First-principles data

compound; case; functional; remark; result
amorphous In-Ga-O with In:Ga = 3:1; "O atom (bonded to 3 Ga; 3.98 Å from the defect) at an O vacancy (charge 0; the missing O was bonded to 2 In and 1 Ga; nearest metals In at 1.9 Å, In at 2.1 Å, Ga at 2.1 Å, In at 3.4 Å and In at 3.5 Å)"; HSE06 on r²SCAN geometries; "such values missed their lab check; a learned potential made the glass; it may ionize in a larger cell"; C_Q(¹⁷O) 4.98 MHz
amorphous In-Zn-O with In:Zn = 5:1; O atom (bonded to 2 In and 2 Zn at 2.05 to 2.22 Å), pristine, quenched model 4; DFT-r2SCAN; "such values missed their lab check; a learned potential made the glass"; "C_Q(¹⁷O) 4.00 MHz; asymmetry ηQ of the quadrupole coupling tensor 0.21"
amorphous Ga-Zn oxide (Ga:Zn = 1:1); "O atom (bonded to 2 Ga and 2 Zn; 3.47 Å from the defect) at interstitial H (charge -1; as H on metal; nearest metals Zn at 1.7 Å, Zn at 1.7 Å, Ga at 3.1 Å, Ga at 3.2 Å and Ga at 3.4 Å)"; LAK on r²SCAN geometries; "such values missed their lab check; a learned potential made the glass; usually not the lowest form at this charge"; C_Q(¹⁷O) -3.24 MHz
non-crystalline In–Ga–Zn oxide with [In]:[Ga]:[Zn] = 1:3:6; O atom (bonded to 1 In, 1 Ga and 1 Zn at 1.89 to 2.07 Å), pristine, quenched model 5; HSE06 on r²SCAN geometries; "such values missed their lab check; a learned potential made the glass"; C_Q(¹⁷O) 4.11 MHz
amorphous Ga-Zn-O with Ga:Zn = 1:2; O atom (bonded to 1 Ga and 2 Zn at 1.86 to 1.94 Å), pristine, quenched model 7; DFT-r2SCAN; "such values missed their lab check; a learned potential made the glass"; "C_Q(¹⁷O) 4.98 MHz; asymmetry ηQ of the quadrupole coupling tensor 0.15"
low-density a-InGaZnO₄ (ρ = 5.24 g/cm³); "O atom (bonded to 1 In, 1 Ga and 1 Zn; 3.12 Å from the defect) at an O vacancy with one H 3.7 Å away (charge -1; as H on metal; the missing O was bonded to 1 In and 2 Zn; the metals nearest to the vacant site are In at 1.7 Å, Zn at 1.8 Å, Zn at 1.9 Å, Zn at 2.5 Å and Zn at 3.2 Å)"; LAK on r²SCAN geometries; "such values missed their lab check; a learned potential made the glass; metals trap two of the electrons, and in HSE06 such forms are almost never as stable as charge +1"; C_Q(¹⁷O) 4.37 MHz
amorphous Ga-Zn-O with Ga:Zn = 5:1; "O atom (neighbours Ga at 1.84 Å (which has 4 O), Ga at 1.85 Å (5 O), Ga at 2.02 Å (4 O); 2.54 Å from the defect) at an O vacancy holding two H (charge 0; as two H on metals; the missing O was bonded to 2 Ga and 1 Zn; nearest metals Ga at 1.7 Å, Ga at 1.9 Å, Zn at 2.0 Å, Ga at 3.0 Å and Ga at 3.2 Å)"; HSE06 on r²SCAN geometries; "such values missed their lab check; a learned potential made the glass"; "C_Q(¹⁷O) 5.41 MHz; asymmetry ηQ of the quadrupole coupling tensor 0.15"
non-crystalline In–Ga–Zn oxide with [In]:[Ga]:[Zn] = 10:1:1; "O atom (bonded to 4 In; 2.70 Å from the defect) at interstitial H (charge -1; as H on metal; nearest metals In at 1.8 Å, In at 2.6 Å, In at 2.9 Å, In at 3.0 Å and In at 3.1 Å)"; LAK on r²SCAN geometries; "such values missed their lab check; a learned potential made the glass; the structure isn't a minimum in HSE06; usually not the lowest form at this charge"; C_Q(¹⁷O) 1.10 MHz
non-crystalline In–Ga–Zn oxide with [In]:[Ga]:[Zn] = 2:1:2; "O atom (neighbours Zn at 1.86 Å (which has 4 O), Zn at 1.95 Å (4 O), In at 2.02 Å (5 O); 2.81 Å from the defect) at an O vacancy holding one H (charge -1; as H on metal; the missing O was bonded to 1 Ga and 3 Zn; nearest metals Zn at 1.7 Å, Ga at 2.1 Å, Zn at 2.5 Å, Zn at 2.8 Å and In at 2.8 Å)"; HSE06 on r²SCAN geometries; "such values missed their lab check; a learned potential made the glass; it may ionize in a larger cell; metals trap two of the electrons, and in HSE06 such forms are almost never as stable as charge +1; the sign means little, as η is near 1"; "C_Q(¹⁷O) 3.58 MHz; asymmetry ηQ of the quadrupole coupling tensor 0.95"
amorphous In-Zn oxide (In:Zn = 1:2); O atom (bonded to 3 In and 2 Zn at 2.06 to 2.44 Å), defect-free, quenched sample 7; DFT-r2SCAN; "such values missed their lab check; a learned potential made the glass"; "C_Q(¹⁷O) 1.23 MHz; asymmetry ηQ of the quadrupole coupling tensor 0.23"
non-crystalline In–Ga–Zn oxide with [In]:[Ga]:[Zn] = 1:3:2; "O atom (bonded to 2 Ga and 2 Zn; 3.43 Å from the defect) at interstitial H (charge -1; as a hydroxyl; nearest metals Zn at 2.4 Å, Ga at 2.4 Å, In at 2.7 Å, Zn at 2.8 Å and Zn at 2.8 Å)"; DFT-r2SCAN; "such values missed their lab check; a learned potential made the glass; metals trap two of the electrons, and in HSE06 such forms are almost never as stable as charge +1; the sign means little, as η is near 1"; "C_Q(¹⁷O) 1.82 MHz; asymmetry ηQ of the quadrupole coupling tensor 0.94"
amorphous In-Ga-O with In:Ga = 1:2; "O atom (bonded to 2 In and 2 Ga; 2.89 Å from the defect) at interstitial H (charge +1; as a hydroxyl; nearest metals Ga at 2.3 Å, In at 2.4 Å, In at 2.6 Å, Ga at 2.7 Å and In at 2.9 Å)"; HSE06 on r²SCAN geometries; "such values missed their lab check; a learned potential made the glass"; C_Q(¹⁷O) 2.26 MHz
amorphous In₂O₃; O atom (bonded to 4 In at 2.10 to 2.31 Å) (the higher in coupling of 2 such), pristine, quenched model 5; HSE06 on r²SCAN geometries; "such values missed their lab check; a learned potential made the glass"; C_Q(¹⁷O) 3.81 MHz
non-crystalline In–Ga–Zn oxide with [In]:[Ga]:[Zn] = 1:4:1; "O atom (bonded to 1 In, 2 Ga and 1 Zn; 3.37 Å from the defect) at an O vacancy (charge +2; the missing O was bonded to 3 In and 1 Ga; nearest metals In at 2.4 Å, In at 2.5 Å, In at 2.5 Å, Ga at 2.5 Å and Ga at 3.2 Å)"; HSE06 on r²SCAN geometries; "such values missed their lab check; a learned potential made the glass; includes a lasting rearrangement of the glass"; C_Q(¹⁷O) 4.46 MHz
amorphous In-Ga-O with In:Ga = 1:1; "O atom (bonded to 3 In; 3.14 Å from the defect) at an O vacancy (charge +2; the missing O was bonded to 3 In and 1 Ga; nearest metals In at 2.4 Å, In at 2.5 Å, Ga at 2.7 Å, In at 2.7 Å and Ga at 3.2 Å)"; HSE06 on r²SCAN geometries; "such values missed their lab check; a learned potential made the glass; the structure isn't a minimum in HSE06"; C_Q(¹⁷O) 5.49 MHz
amorphous In-Ga-O with In:Ga = 2:1; O atom (bonded to 2 In and 1 Ga at 1.85 to 2.23 Å), pristine, quenched model 5; DFT-r2SCAN; "such values missed their lab check; a learned potential made the glass"; "C_Q(¹⁷O) 3.33 MHz; asymmetry ηQ of the quadrupole coupling tensor 0.55"
non-crystalline In–Ga–Zn oxide with [In]:[Ga]:[Zn] = 3:2:1; "O atom (neighbours Ga at 1.88 Å (which has 4 O), Zn at 1.95 Å (4 O), In at 2.24 Å (5 O); 3.81 Å from the defect) at an O vacancy holding one H (charge -1; as H on metal; the missing O was bonded to 4 In; nearest metals In at 1.9 Å, In at 2.1 Å, In at 2.4 Å, In at 2.9 Å and Ga at 3.5 Å)"; DFT-r2SCAN; "such values missed their lab check; a learned potential made the glass; it may ionize in a larger cell; metals trap two of the electrons, and in HSE06 such forms are almost never as stable as charge +1"; "C_Q(¹⁷O) 5.65 MHz; asymmetry ηQ of the quadrupole coupling tensor 0.70"
non-crystalline In–Ga–Zn oxide with [In]:[Ga]:[Zn] = 3:1:1; "O atom (bonded to 3 In; to 4 In without the defect; 3.51 Å from the defect) at an O vacancy with one H 2.7 Å away (charge -1; as H on metal; the missing O was bonded to 2 In and 1 Ga; the metals nearest to the vacant site are In at 1.5 Å, Ga at 1.7 Å, In at 2.9 Å, Zn at 3.2 Å and In at 3.3 Å)"; DFT-r2SCAN; "such values missed their lab check; a learned potential made the glass; metals trap two of the electrons, and in HSE06 such forms are almost never as stable as charge +1; includes a lasting rearrangement of the glass"; "C_Q(¹⁷O) 3.81 MHz; asymmetry ηQ of the quadrupole coupling tensor 0.42"
amorphous In-Ga-Zn oxide (In:Ga:Zn = 1:1:4); O atom (bonded to 1 In, 1 Ga and 1 Zn at 1.86 to 2.09 Å), defect-free, quenched sample 5; HSE06 on r²SCAN geometries; "such values missed their lab check; a learned potential made the glass"; C_Q(¹⁷O) 3.75 MHz
amorphous In-Ga-O with In:Ga = 1:5; O atom (bonded to 1 In and 3 Ga at 1.84 to 2.25 Å), pristine, quenched model 4; DFT-r2SCAN; "such values missed their lab check; a learned potential made the glass"; "C_Q(¹⁷O) 2.16 MHz; asymmetry ηQ of the quadrupole coupling tensor 0.38"
non-crystalline In–Ga–Zn oxide with [In]:[Ga]:[Zn] = 1:2:1; O atom (bonded to 1 In, 1 Ga and 1 Zn at 1.81 to 2.00 Å), pristine, quenched model 5; DFT-r2SCAN; "such values missed their lab check; a learned potential made the glass"; "C_Q(¹⁷O) 5.31 MHz; asymmetry ηQ of the quadrupole coupling tensor 0.80"
amorphous In-Zn-O with In:Zn = 1:1; "O atom (bonded to 4 Zn; 2.00 Å from the defect) at an O vacancy (charge +2; the missing O was bonded to 1 In and 2 Zn; nearest metals Zn at 2.0 Å, Zn at 2.1 Å, In at 2.2 Å, Zn at 3.4 Å and Zn at 3.6 Å)"; DFT-r2SCAN; "such values missed their lab check; a learned potential made the glass"; "C_Q(¹⁷O) 0.78 MHz; asymmetry ηQ of the quadrupole coupling tensor 0.78"
non-crystalline In–Ga–Zn oxide with [In]:[Ga]:[Zn] = 2:1:3; O atom (bonded to 1 Ga and 3 Zn at 1.82 to 2.23 Å), pristine, quenched model 5; HSE06 on r²SCAN geometries; "such values missed their lab check; a learned potential made the glass"; C_Q(¹⁷O) -2.55 MHz
non-crystalline In–Ga–Zn oxide with [In]:[Ga]:[Zn] = 2:1:1; "O atom (bonded to 1 In, 1 Ga and 2 Zn; 2.83 Å from the defect) at an O vacancy holding one H (charge +1; as H on metal; the missing O was bonded to 3 In and 1 Zn; nearest metals In at 2.0 Å, Zn at 2.0 Å, In at 2.3 Å, In at 2.4 Å and Ga at 3.2 Å)"; DFT-r2SCAN; "such values missed their lab check; a learned potential made the glass"; "C_Q(¹⁷O) 4.05 MHz; asymmetry ηQ of the quadrupole coupling tensor 0.59"